With DFT (PBEsol), we obtain for t-HfO2 (P42/nmc) with 3.12% N on the anion sites and 1.56% compensating O vacancies (per O site) (clamped to the polar phase's (111) plane at 0% biaxial strain, in its own lowest orientation, Hf32O61N2 cell) (remark: the same calculation in r2SCAN+rVV10 missed its lab check; the tetragonal cell is distorted, and is tetragonal only on average) an average low-frequency dielectric constant at constant strain of 37.7, an out-of-plane static dielectric constant (constant strain, fourfold axis ~55° from the surface normal) of 33.7, an ε_min^S (static, smallest principal value) of 21.0, a middle eigenvalue of the static dielectric tensor at fixed strain of 39.4 and a largest principal static ε_r at constant strain of 52.7.